Relaxed structures from a DFT study of acetylacetone (enol) adsorbed on bare β-Si3N4(10-10)

They can include metastable forms and reference structures, such as a clean host or a free molecule. Learned potentials proposed many of the starting structures, and made any amorphous part.

A slab (C5H20N48O2Si36), relaxed in r2SCAN+rVV10 with the first 48 atoms held:
111
Lattice="11.5584 0 0 -1.5723 11.451 0 0 0 27" pbc="T T F"
H 10.957 0.417 5
H 8.768 2.325 5
H 6.58 4.234 5
H 4.391 6.143 5
H 2.203 8.051 5
H 0.014 9.96 5
H 4.838 0.961 6.159
H 2.649 2.869 6.159
H 0.461 4.778 6.159
H 9.831 6.686 6.159
H 7.642 8.595 6.159
H 5.454 10.504 6.159
Si 10.872 0.317 6.477
Si 8.683 2.225 6.477
Si 6.495 4.134 6.477
Si 4.306 6.042 6.477
Si 2.118 7.951 6.477
Si -0.071 9.859 6.477
N 5.232 0.477 6.955
N 9.247 0.663 6.975
N 3.044 2.386 6.955
N 7.058 2.571 6.975
N 0.855 4.294 6.955
N 4.87 4.48 6.975
N 10.225 6.203 6.955
N 2.681 6.388 6.975
N 8.037 8.111 6.955
N 0.493 8.297 6.975
N 5.848 10.02 6.955
N 9.863 10.205 6.975
N 0.355 1.511 7.179
N 9.725 3.42 7.179
N 7.536 5.328 7.179
N 5.348 7.237 7.179
N 3.159 9.145 7.179
N 0.971 11.054 7.179
Si 1.998 1.187 7.629
Si -0.191 3.095 7.629
Si 9.18 5.003 7.629
Si 6.991 6.912 7.629
Si 4.803 8.82 7.629
Si 2.614 10.729 7.629
Si 6.138 1.516 7.997
Si 3.95 3.425 7.997
Si 1.761 5.333 7.997
Si -0.427 7.242 7.997
Si 8.943 9.15 7.997
Si 6.754 11.059 7.997
N 7.281 0.627 8.937
N 5.083 2.525 8.939
N 2.875 4.408 8.939
N 0.68 6.311 8.937
N 10.055 8.229 8.939
N 7.892 10.162 8.938
N 2.086 1.245 9.376
N -0.11 3.158 9.378
N 9.251 5.069 9.379
N 7.061 6.987 9.375
N 4.907 8.927 9.352
N 2.731 10.825 9.352
Si 3.326 0.413 10.335
Si 1.166 2.391 10.325
Si 10.535 4.329 10.323
Si 8.314 6.23 10.325
Si 6.06 8.096 10.339
Si 3.855 9.918 10.347
Si 7.277 0.611 10.678
Si 5.096 2.548 10.684
Si 2.914 4.516 10.699
Si 0.795 6.427 10.706
Si 10.164 8.271 10.696
Si 7.918 10.164 10.684
N 8.991 0.372 11.097
N 6.809 2.276 11.096
N 4.624 4.191 11.099
N 2.458 6.122 11.11
N 0.264 8.036 11.1
N 9.617 9.92 11.101
Si 10.075 1.593 11.184
Si 7.881 3.508 11.183
Si 5.671 5.444 11.232
Si -0.837 11.123 11.221
N 0.135 1.236 11.292
N 9.507 3.156 11.297
N 7.306 5.061 11.296
N 5.097 6.975 11.313
N 2.909 8.853 11.344
N 0.762 10.767 11.317
N 4.157 1.395 11.386
N 1.98 3.333 11.394
N -0.212 5.274 11.387
N 9.135 7.172 11.393
N 6.925 9.058 11.384
N 4.735 10.928 11.369
Si 1.298 9.19 11.806
Si 3.457 7.301 11.858
O 1.14 9.155 13.44
C 3.386 7.212 13.747
H 10.43 7.71 13.79
H 3.801 5.08 13.886
H 3.633 9.168 13.906
H 5.253 6.135 13.968
C 0.965 7.942 14.098
C 1.961 7.063 14.229
C 4.202 6.028 14.255
O 4.05 8.379 14.273
C -0.415 7.769 14.619
H 1.715 6.141 14.745
H -0.5 6.858 15.208
H -0.692 8.625 15.239
H 4.168 6.006 15.347

A slab (C5H20N48O2Si36), relaxed in r2SCAN+rVV10 with the first 48 atoms held:
111
Lattice="11.5584 0 0 -1.5723 11.451 0 0 0 27" pbc="T T F"
H 10.957 0.417 5
H 8.768 2.325 5
H 6.58 4.234 5
H 4.391 6.143 5
H 2.203 8.051 5
H 0.014 9.96 5
H 4.838 0.961 6.159
H 2.649 2.869 6.159
H 0.461 4.778 6.159
H 9.831 6.686 6.159
H 7.642 8.595 6.159
H 5.454 10.504 6.159
Si 10.872 0.317 6.477
Si 8.683 2.225 6.477
Si 6.495 4.134 6.477
Si 4.306 6.042 6.477
Si 2.118 7.951 6.477
Si -0.071 9.859 6.477
N 5.232 0.477 6.955
N 9.247 0.663 6.975
N 3.044 2.386 6.955
N 7.058 2.571 6.975
N 0.855 4.294 6.955
N 4.87 4.48 6.975
N 10.225 6.203 6.955
N 2.681 6.388 6.975
N 8.037 8.111 6.955
N 0.493 8.297 6.975
N 5.848 10.02 6.955
N 9.863 10.205 6.975
N 0.355 1.511 7.179
N 9.725 3.42 7.179
N 7.536 5.328 7.179
N 5.348 7.237 7.179
N 3.159 9.145 7.179
N 0.971 11.054 7.179
Si 1.998 1.187 7.629
Si -0.191 3.095 7.629
Si 9.18 5.003 7.629
Si 6.991 6.912 7.629
Si 4.803 8.82 7.629
Si 2.614 10.729 7.629
Si 6.138 1.516 7.997
Si 3.95 3.425 7.997
Si 1.761 5.333 7.997
Si -0.427 7.242 7.997
Si 8.943 9.15 7.997
Si 6.754 11.059 7.997
N 7.252 0.595 8.944
N 5.086 2.526 8.941
N 2.905 4.445 8.939
N 0.703 6.339 8.942
N 10.056 8.225 8.944
N 7.863 10.132 8.941
N 2.117 1.299 9.344
N -0.068 3.199 9.347
N 9.264 5.058 9.375
N 7.069 6.972 9.375
N 4.873 8.883 9.376
N 2.687 10.801 9.372
Si 3.256 0.456 10.333
Si 1.056 2.281 10.333
Si 10.503 4.224 10.331
Si 8.341 6.202 10.321
Si 6.152 8.137 10.32
Si 3.933 10.037 10.321
Si 7.349 0.627 10.707
Si 5.106 2.522 10.687
Si 2.893 4.42 10.68
Si 0.709 6.357 10.69
Si 10.086 8.33 10.71
Si 7.973 10.237 10.712
N 9 0.389 11.137
N 6.802 2.276 11.107
N 4.606 4.179 11.105
N 2.421 6.082 11.106
N 0.237 7.999 11.109
N 9.634 9.937 11.122
Si 7.911 3.478 11.202
Si 5.692 5.399 11.186
Si 3.495 7.313 11.186
Si 1.287 9.252 11.227
N 0.1 1.194 11.275
N 9.508 3.114 11.3
N 7.31 5.042 11.282
N 5.123 6.962 11.29
N 2.921 8.866 11.286
N 0.717 10.784 11.3
N 4.116 1.412 11.389
N 1.923 3.286 11.37
N -0.235 5.207 11.391
N 9.149 7.143 11.395
N 6.965 9.08 11.385
N 4.748 10.974 11.396
Si 10.071 1.536 11.782
Si -0.92 11.118 11.86
O 10.048 1.415 13.424
H -0.475 3.91 13.817
C -0.975 11.011 13.781
H 0.223 9.206 13.885
H 8.646 10.783 14.044
H 1.159 10.722 14.075
C 11.154 1.817 14.179
O 9.431 10.238 14.178
C 0.218 10.22 14.304
C 0.587 0.946 14.37
C 11.075 3.216 14.665
H 1.439 1.264 14.96
H 10.149 3.379 15.222
H 0.364 3.447 15.308
H 0.127 10.111 15.387

A slab (C5H20N48O2Si36), relaxed in r2SCAN+rVV10 with the first 48 atoms held:
111
Lattice="11.5584 0 0 -1.5723 11.451 0 0 0 27" pbc="T T F"
H 10.957 0.417 5
H 8.768 2.325 5
H 6.58 4.234 5
H 4.391 6.143 5
H 2.203 8.051 5
H 0.014 9.96 5
H 4.838 0.961 6.159
H 2.649 2.869 6.159
H 0.461 4.778 6.159
H 9.831 6.686 6.159
H 7.642 8.595 6.159
H 5.454 10.504 6.159
Si 10.872 0.317 6.477
Si 8.683 2.225 6.477
Si 6.495 4.134 6.477
Si 4.306 6.042 6.477
Si 2.118 7.951 6.477
Si -0.071 9.859 6.477
N 5.232 0.477 6.955
N 9.247 0.663 6.975
N 3.044 2.386 6.955
N 7.058 2.571 6.975
N 0.855 4.294 6.955
N 4.87 4.48 6.975
N 10.225 6.203 6.955
N 2.681 6.388 6.975
N 8.037 8.111 6.955
N 0.493 8.297 6.975
N 5.848 10.02 6.955
N 9.863 10.205 6.975
N 0.355 1.511 7.179
N 9.725 3.42 7.179
N 7.536 5.328 7.179
N 5.348 7.237 7.179
N 3.159 9.145 7.179
N 0.971 11.054 7.179
Si 1.998 1.187 7.629
Si -0.191 3.095 7.629
Si 9.18 5.003 7.629
Si 6.991 6.912 7.629
Si 4.803 8.82 7.629
Si 2.614 10.729 7.629
Si 6.138 1.516 7.997
Si 3.95 3.425 7.997
Si 1.761 5.333 7.997
Si -0.427 7.242 7.997
Si 8.943 9.15 7.997
Si 6.754 11.059 7.997
N 7.247 0.588 8.905
N 5.079 2.522 8.911
N 2.888 4.423 8.939
N 0.703 6.335 8.909
N 10.063 8.237 8.907
N 7.881 10.148 8.919
N 2.17 1.361 9.341
N -0.033 3.258 9.341
N 7.107 7.02 9.38
N 4.92 8.925 9.38
N 9.149 4.925 9.479
N 2.569 10.672 9.47
Si 1.107 2.358 10.267
Si 6.228 8.219 10.346
Si 3.333 0.605 10.404
Si 10.628 4.314 10.422
Si 8.382 6.326 10.404
Si 4.064 10.103 10.402
Si 3.003 4.552 10.647
Si 7.404 0.74 10.656
Si 5.218 2.608 10.655
Si 0.78 6.474 10.654
Si 10.191 8.386 10.66
Si 7.992 10.275 10.674
Si 8.098 3.691 10.85
Si 1.482 9.463 10.819
N 6.964 2.454 10.892
N 0.395 8.186 10.89
N 9.089 0.484 11.014
N 4.696 4.283 11.042
N 2.516 6.191 11.041
N 9.698 10.015 11.065
Si 5.787 5.499 11.219
Si 3.586 7.425 11.21
N 0.187 1.307 11.281
N 1.997 3.386 11.3
N 0.794 10.905 11.349
N 4.223 1.549 11.381
N 9.619 3.208 11.39
N 7.389 5.157 11.361
N -0.107 5.33 11.379
N 5.202 7.051 11.353
N 9.3 7.227 11.37
N 3.028 8.966 11.352
N 7.03 9.157 11.389
N 4.819 11.138 11.375
Si 10.121 1.623 11.69
Si -0.843 11.192 11.692
H 1.755 3.381 12.283
O 10.082 1.196 13.382
H 3.458 0.86 13.494
H 7.764 9.971 13.507
C -1.092 11.322 13.662
C 10.626 0.113 13.826
C 1.437 1.017 14.048
O 1.082 2.171 14.033
H -0.794 10.371 14.102
C 2.841 0.608 14.372
C 8.147 10.551 14.379
H 1.378 10.997 14.583
H 7.272 11.02 14.827
H 8.639 9.854 15.052
H 3.199 1.209 15.207

A slab (C5H20N48O2Si36), relaxed in r2SCAN+rVV10 with the first 48 atoms held:
111
Lattice="11.5584 0 0 -1.5723 11.451 0 0 0 27" pbc="T T F"
H 10.957 0.417 5
H 8.768 2.325 5
H 6.58 4.234 5
H 4.391 6.143 5
H 2.203 8.051 5
H 0.014 9.96 5
H 4.838 0.961 6.159
H 2.649 2.869 6.159
H 0.461 4.778 6.159
H 9.831 6.686 6.159
H 7.642 8.595 6.159
H 5.454 10.504 6.159
Si 10.872 0.317 6.477
Si 8.683 2.225 6.477
Si 6.495 4.134 6.477
Si 4.306 6.042 6.477
Si 2.118 7.951 6.477
Si -0.071 9.859 6.477
N 5.232 0.477 6.955
N 9.247 0.663 6.975
N 3.044 2.386 6.955
N 7.058 2.571 6.975
N 0.855 4.294 6.955
N 4.87 4.48 6.975
N 10.225 6.203 6.955
N 2.681 6.388 6.975
N 8.037 8.111 6.955
N 0.493 8.297 6.975
N 5.848 10.02 6.955
N 9.863 10.205 6.975
N 0.355 1.511 7.179
N 9.725 3.42 7.179
N 7.536 5.328 7.179
N 5.348 7.237 7.179
N 3.159 9.145 7.179
N 0.971 11.054 7.179
Si 1.998 1.187 7.629
Si -0.191 3.095 7.629
Si 9.18 5.003 7.629
Si 6.991 6.912 7.629
Si 4.803 8.82 7.629
Si 2.614 10.729 7.629
Si 6.138 1.516 7.997
Si 3.95 3.425 7.997
Si 1.761 5.333 7.997
Si -0.427 7.242 7.997
Si 8.943 9.15 7.997
Si 6.754 11.059 7.997
N 7.274 0.616 8.92
N 5.062 2.514 8.916
N 2.887 4.421 8.93
N 0.687 6.327 8.933
N 10.07 8.227 8.918
N 7.885 10.162 8.925
N 4.955 8.961 9.342
N 2.805 10.893 9.341
N 1.982 1.125 9.444
N -0.055 3.212 9.356
N 7.097 7.031 9.368
N 9.117 4.918 9.468
Si 6.151 8.171 10.335
Si 3.922 9.982 10.284
Si 3.43 0.48 10.379
Si 1.173 2.467 10.374
Si 10.613 4.331 10.384
Si 8.338 6.33 10.398
Si 7.365 0.751 10.631
Si 5.171 2.606 10.663
Si 2.942 4.517 10.699
Si 0.79 6.436 10.715
Si 10.194 8.336 10.682
Si 7.979 10.201 10.672
Si 8.045 3.696 10.799
Si -0.704 11.271 10.841
N 6.932 2.429 10.909
N 9.726 10.039 10.935
N 9.031 0.416 11.089
N 4.675 4.252 11.052
N 2.487 6.156 11.106
N 0.313 8.085 11.109
Si 5.734 5.489 11.197
N 0.169 1.293 11.312
Si 10.116 1.63 11.281
N 9.573 3.184 11.322
N 7.349 5.143 11.33
N 5.153 7.031 11.301
N 2.988 8.916 11.289
N 0.84 10.816 11.293
N 4.844 10.992 11.342
N 4.31 1.424 11.375
N 2.063 3.338 11.389
N -0.191 5.322 11.387
N 9.175 7.282 11.384
N 6.941 9.156 11.389
Si 3.508 7.341 11.692
Si 1.354 9.247 11.706
H 5.482 10.375 11.865
H 3.869 0.454 13.354
O 3.48 7.317 13.395
O 1.437 9.209 13.409
H 6.126 8.055 13.71
C 2.303 9.937 14.073
C 4.086 8.193 14.162
C 1.985 11.359 14.276
H 2.484 0.065 14.374
C 3.516 9.406 14.522
C 5.468 7.85 14.571
H 5.545 6.785 14.789
H 4.104 0.339 15.111
H 4.124 10.056 15.134
H 5.813 8.443 15.415

A slab (C5H20N48O2Si36), relaxed in r2SCAN+rVV10 with the first 48 atoms held:
111
Lattice="11.5584 0 0 -1.5723 11.451 0 0 0 27" pbc="T T F"
H 10.957 0.417 5
H 8.768 2.325 5
H 6.58 4.234 5
H 4.391 6.143 5
H 2.203 8.051 5
H 0.014 9.96 5
H 4.838 0.961 6.159
H 2.649 2.869 6.159
H 0.461 4.778 6.159
H 9.831 6.686 6.159
H 7.642 8.595 6.159
H 5.454 10.504 6.159
Si 10.872 0.317 6.477
Si 8.683 2.225 6.477
Si 6.495 4.134 6.477
Si 4.306 6.042 6.477
Si 2.118 7.951 6.477
Si -0.071 9.859 6.477
N 5.232 0.477 6.955
N 9.247 0.663 6.975
N 3.044 2.386 6.955
N 7.058 2.571 6.975
N 0.855 4.294 6.955
N 4.87 4.48 6.975
N 10.225 6.203 6.955
N 2.681 6.388 6.975
N 8.037 8.111 6.955
N 0.493 8.297 6.975
N 5.848 10.02 6.955
N 9.863 10.205 6.975
N 0.355 1.511 7.179
N 9.725 3.42 7.179
N 7.536 5.328 7.179
N 5.348 7.237 7.179
N 3.159 9.145 7.179
N 0.971 11.054 7.179
Si 1.998 1.187 7.629
Si -0.191 3.095 7.629
Si 9.18 5.003 7.629
Si 6.991 6.912 7.629
Si 4.803 8.82 7.629
Si 2.614 10.729 7.629
Si 6.138 1.516 7.997
Si 3.95 3.425 7.997
Si 1.761 5.333 7.997
Si -0.427 7.242 7.997
Si 8.943 9.15 7.997
Si 6.754 11.059 7.997
N 7.278 0.624 8.937
N 5.085 2.527 8.939
N 2.875 4.409 8.939
N 0.678 6.308 8.938
N 10.057 8.23 8.939
N 7.893 10.163 8.938
N 4.896 8.918 9.35
N 2.097 1.259 9.379
N -0.123 3.149 9.377
N 9.248 5.059 9.377
N 7.073 6.999 9.379
N 2.727 10.816 9.351
Si 3.329 0.412 10.341
Si 1.16 2.392 10.327
Si 10.527 4.319 10.316
Si 8.316 6.225 10.328
Si 6.057 8.099 10.344
Si 3.847 9.907 10.337
Si 7.286 0.619 10.673
Si 5.092 2.529 10.689
Si 2.896 4.516 10.701
Si 0.811 6.443 10.698
Si 10.162 8.251 10.699
Si 7.901 10.161 10.687
N 8.991 0.378 11.094
N 6.813 2.273 11.097
N 4.604 4.173 11.108
N 2.463 6.132 11.106
N 0.27 8.038 11.098
N 9.6 9.898 11.111
Si 10.077 1.596 11.181
Si 7.881 3.507 11.184
Si 5.655 5.427 11.232
Si -0.852 11.104 11.224
N 0.133 1.222 11.284
N 9.51 3.16 11.308
N 7.292 5.054 11.286
N 5.096 6.965 11.31
N 0.75 10.762 11.311
N 4.201 1.348 11.382
N 1.893 3.396 11.39
N -0.2 5.272 11.389
N 9.201 7.1 11.389
N 2.911 8.858 11.353
N 6.861 9.106 11.379
N 4.741 10.921 11.37
Si 1.298 9.194 11.81
Si 3.462 7.304 11.861
O 1.139 9.155 13.442
C 3.392 7.219 13.751
H 10.434 7.695 13.787
H 3.819 5.089 13.897
H 3.635 9.177 13.903
H 5.264 6.154 13.974
C 0.967 7.94 14.099
C 1.966 7.063 14.23
C 4.215 6.041 14.262
O 4.048 8.389 14.278
C -0.413 7.76 14.617
H 1.723 6.141 14.745
H -0.495 6.851 15.209
H -0.696 8.617 15.234
H 4.183 6.024 15.355
